{"formula": "Cs2MnVF6", "sg": "P4/mmm", "xc": "r²SCAN+U", "energy of formation [eV per atom]": -3.03}
{"formula": "YbZrO3", "sg": "Pnma", "xc": "r2SCAN", "energy of formation [eV per atom]": -3.57}